formula, space group, case, observed, functional, remark, electron affinity [eV]
MnSe2O5 (001), C2/c, 5.1 Å film, -, HISS, -, 2.02
ordered Cd0.8Zn0.2Se (11-20), R3m, 8.5 Å film, -, r²SCAN+D3(BJ), -, 4.13
carbon nitride imide (HC2N3), -, "(110) facet, 3.9 Å film", -, DFT-LDA, -, 4.07
SrGa2Si2 (11-20), P-3m1, 4.2 Å film, -, sX-LDA, doubtful: this k-mesh is coarse for a metal, 3.48
Cs2LiSb (010), Cmcm, 8.7 Å film, -, r²SCAN, -, 0.86
MgCd3STe3, R3m, "(11-20) surface, 8.9 Å film", -, HISS, -, 3.59
Cs4BeP2 (11-20), R-3m, 12.0 Å film, -, HLE17, -, 1.61
SrCaSn (110), F-43m, 16.3 Å film, -, WC, -, 2.82
Cd2SnS2Se (11-20), P3m1, 9.9 Å film, -, r²SCAN+D3(BJ), -, 4.17
ordered Mg0.8Zn0.2Se (100), I-4m2, 8.3 Å film, -, GGA-PBEsol, -, 3.69
InAl4Sb5, I-4m2, "(100) surface, 4.4 Å film", -, r²SCAN, -, 3.64
InAlPSb, Cc, "(010) surface, 17.0 Å film", -, GGA-PBEsol, -, 4.12
RbY2TlS4 (11-20), P-6m2, 6.0 Å film, -, r²SCAN, -, 2.13
TbH2O2Cl (010), P2_1/m, 3.6 Å film, -, HSE03, "not the ground state; doubtful: the cells may differ in a second way, such as a distortion that only some of them made, so their differences needn't come from the stated change", 1.57
Ca2Zn2SiGe, P-6m2, "(11-20) surface, 8.4 Å film", -, HSEsol, -, 3.18
Li2PtH6 (111), Fm-3m, 11.4 Å film, -, TASK, -, 2.20
InAlPAs (100), Pmn2_1, 8.2 Å film, -, HSE06@PBE, -, 3.73
CaSn2Te3, P-3m1, "(11-20) surface, 6.7 Å film", -, r²SCAN, -, 4.02
CuGeO3, -, "neutral O vacancy (site 2 of 3) in a sheet, 30-atom cell", -, GGA-PBEsol, not the ground state; doubtful, 6.25
ZnBi2O4, C2/m, "(010) surface, 6.8 Å film", -, HSE12s+SOC, -, 3.01
HgZnSSe (110), P222_1, 12.2 Å film, -, HLE17, -, 5.42
Cd2HgSe2Te (010), Cm, 6.6 Å film, -, r²SCAN, -, 4.07
CdTe (001), Pnma, 15.3 Å film, CdTe (F-43m): electron affinity 4.5 eV (300 K), PBEsol+D3(BJ), -, 4.02
CsBiSTe (11-20), R3m, 13.0 Å film, -, GGA-PBEsol, -, 2.58